Calculated properties

formula  space group  functional  volume [Å³ per atom]
Sr3Li2AuSn3  R32  PBEsol  26.6